Compound & Space group & System & Method & Remark & Result \\
\hline
(10$\bar{1}$1)-oriented Cu$_2$SnP$_2$ surface & P$\bar{3}$m1, No. 164 & film thickness 8.8 Å & DFT-HSE06 & - & D(E) averaged from about 0.2 eV below to about 0.2 eV above E$_F$ 0.319 states/eV per atom \\
(010)-oriented La$_2$AlSi surface & Pmc2$_1$, No. 26 & film thickness 18.2 Å & DFT-r2SCAN & - & D(E) averaged from about 0.2 eV below to about 0.2 eV above E$_F$ 0.994 states/eV per atom \\
(110)-oriented VMn$_2$Ga surface & Fm$\bar{3}$m, No. 225 & film thickness 4.1 Å & LDA+SOC & doubtful & D(E) averaged from about 0.2 eV below to about 0.2 eV above E$_F$ 1.227 states/eV per atom; largest atomic spin magnetic moment 2.965 Bohr magnetons; magnitude of the largest atomic orbital magnetic moment 0.029 Bohr magnetons \\
Mg6Ir2Rh & P-3m1 & - & DFT-r2SCAN & - & D(E) averaged from about 0.2 eV below to about 0.2 eV above E$_F$ 0.307 states/eV per atom \\